DFT results

When dissolved Os in WC (P-6m2) (rich limits set by the pure elements or spontaneous vacancies, ignoring other compounds) is calculated with r2SCAN (remark: this method missed its lab check; this route is in doubt), the equilibrium activation energy for diffusion by the C vacancy mechanism, relative to its most stable site (W-rich limit) is 11.92 eV and the C-rich equilibrium activation enthalpy of diffusion via V_C, with its most stable site as the zero of energy is 13.30 eV.
We ran r2SCAN on solute Ga atoms in TiC (Fm3̄m, no. 225) (rich limits set by the pure elements or spontaneous vacancies, ignoring other compounds) (remark: this method missed its lab check) and found that its equilibrium activation energy for diffusion by the C vacancy mechanism, relative to its most stable site (Ti-rich limit) is 2.61 eV and its C-rich equilibrium activation enthalpy of diffusion via V_C, with its most stable site as the zero of energy is 3.70 eV.